1. Na5GaGe2 [P21/m], (100) surface, 11.1 Å film: LDA work function φ 2.76 eV
2. Cd₃ZnS₃Se [#8], (010) facet, 10.2 Å thin film: HISS calculated direct band gap 3.130 eV